Calculated properties

## cyclo[CCHCHCHCHCH](ads) → CHCHCHCHCCH(ads) on Mo(111)
harmonic transition-state theory on r2SCAN+rVV10//rev-vdW-DF2 results
remark: the same calculation in rev-vdW-DF2 missed its lab check on barriers
log10 of the forward rate constant in s⁻¹ at 200 °C: 7.4
log10 of the forward rate constant in s⁻¹ at 300 °C: 8.4
log10 of the forward rate constant in s⁻¹ at 400 °C: 9.2
base-10 logarithm of the reverse reaction rate constant in s⁻¹ at 300 °C: 3.5

## decomposition SiH<sub>2</sub>F<sub>2</sub>* → SiHF<sub>2</sub>* + H* over Ni-terminated δ-Ni<sub>2</sub>Si(100), indexed with b < a < c
harmonic transition-state theory on optB88-vdW//rev-vdW-DF2 results
remark: the same calculation in rev-vdW-DF2 missed its lab check on barriers; it probably has a faster way to split
log10 of the forward rate constant in s⁻¹ at 200 °C: 12.2
log10 of the forward rate constant in s⁻¹ at 300 °C: 12.4
log10 of the forward rate constant in s⁻¹ at 400 °C: 12.5
log10(k<sub>rev</sub>/s⁻¹) at 300 °C, per site at unit coverages: 12.5
base-10 logarithm of the reactive sticking coefficient at 300 °C: 0.0

## dissociation of adsorbed SiCH2CHCH2 into adsorbed CH2CHCH2 and an adsorbed Si atom on Si-terminated CoSi2(111)
harmonic transition-state theory on optB88-vdW//rev-vdW-DF2 results
remark: the same calculation in rev-vdW-DF2 missed its lab check on barriers
log10 of the forward rate constant in s⁻¹ at 200 °C: 7.7
log10 of the forward rate constant in s⁻¹ at 300 °C: 8.5
log10 of the forward rate constant in s⁻¹ at 400 °C: 9.1
log10(k<sub>rev</sub>/s⁻¹) at 300 °C, per site at unit coverages: 11.3

## loss of one I atom from adsorbed AlI<sub>3</sub> to the surface, forming AlI<sub>2</sub>* and I*, on Al-terminated Al<sub>3</sub>Ti(110)
harmonic transition-state theory on rev-vdW-DF2 results
remark: this method missed its lab check on barriers; it probably has a faster way to split
log10 of the forward rate constant in s⁻¹ at 200 °C: 12.2
log10 of the forward rate constant in s⁻¹ at 300 °C: 12.2
log10 of the forward rate constant in s⁻¹ at 400 °C: 12.2
log10(k<sub>rev</sub>/s⁻¹) at 300 °C, per site at unit coverages: 11.9
base-10 logarithm of the reactive sticking coefficient at 300 °C: 0.0